Compound; System; Method; Remark; Result
amorphous HfO2–Ir3Lu interface; -; r²SCAN; a learned potential made the glass; "work function of the separated electrode 3.367 eV; W_sep (unrelaxed) 3.387 J/m^2"
GaN(000-1) with a VPt3 overlayer; -; r²SCAN with HSE06 band edges; this method failed its lab check; "E_c − E_F at the interface 1.88 eV; E_F − E_v at the interface 1.27 eV"
Im-3m Fe(110) on I41/amd GdVO4(100); -; r²SCAN+rVV10; -; "d_min (film–substrate) 1.91 Å; dipole-induced potential shift at the interface 0.24 eV"
trigonal Ag2F(10-10) on top of tetragonal ZrSiO4(110); -; r²SCAN+rVV10 with HSE06 band edges; this method failed a lab check: a barrier's change between two metals on one substrate; "E_c − E_F at the interface 3.10 eV; E_F − E_v at the interface 3.39 eV"
SiGe(100) with a V3B2 overlayer; -; r²SCAN with HSE06 band edges; this method failed its lab check; "E_c − E_F at the interface 0.67 eV; E_F − E_v at the interface 0.36 eV"
c-BN(110) with a ZrSi overlayer; -; r²SCAN; -; γ_int 3.18 J/m^2
single-layer SnS2 contacted by Sc(10-10); -; r²SCAN+rVV10 with HSE06 band edges; "the sheet didn't stay whole; this method failed a lab check: a barrier's change between two contacts, against spectra"; "E_c − E_F at the interface 0.127 eV; E_F − E_v at the interface 2.337 eV"
hexagonal La(0001) on top of monoclinic Ta2O5(110); -; r²SCAN+rVV10; this method failed a lab check: work of separation; interface separation energy 2.48 J/m^2
cubic VTc(110) on top of tetragonal MoO2(100); -; r²SCAN+rVV10; -; "interface separation energy 3.39 J/m^2; d_min (film–substrate) 1.93 Å; work function difference (VTc minus MoO2) -1.58 eV"
interstitial O atom at the Si0.5Ge0.5-on-Si(001) interface; 2D concentration of 0.84×10¹⁴ atoms per cm²; r²SCAN; the alloy is an ordered stand-in; "energy of segregation from the silicon interior to the interface -0.07 eV; impurity segregation energy (interface minus bulk Si0.5Ge0.5) 0.04 eV; change in ΔE_v and ΔE_c (Si0.5Ge0.5 − Si) 0.01 eV"
carbon replacing germanium at the interface between NiGe(001) and Ge(001); 2D concentration of 1.03×10¹⁴ atoms per cm²; HSE06; "another sort of site lies lower; the Fermi level reaches a band edge; an idealized interface; the same calculation in r2SCAN failed its lab check"; "electron injection barrier at the contact 0.62 eV; Φ_Bp 0.12 eV"
Si(111) with a Ni2Si overlayer, with Ir segregated at the interface; -; r²SCAN; -; γ_int 0.17 J/m^2
cubic SmRh(111) on top of orthorhombic PtSi(101); -; r²SCAN+rVV10; -; "interface separation energy 3.32 J/m^2; d_min (film–substrate) 2.30 Å; work function difference (SmRh minus PtSi) -1.40 eV"
monoclinic CuAl(001) on top of cubic PtAs2(100); -; r²SCAN+rVV10; -; "d_min (film–substrate) 2.25 Å; dipole-induced potential shift at the interface -0.70 eV"
tetragonal ThOTe(001)/tetragonal Ga2AsP(100) [zincblende (110)]; -; r²SCAN+rVV10 with HSE06 band edges; -; "valence-band offset (ThOTe minus Ga2AsP) -0.03 eV; conduction-band offset (ThOTe minus Ga2AsP) -1.24 eV"
amorphous TixSi1−xO2 (x = 0.8) gate dielectric on 4H-SiC; -; r²SCAN with hybrid band edges; a learned potential made the glass; valence-band offset (4H-SiC minus Ti0.8Si0.2O2) 2.123 eV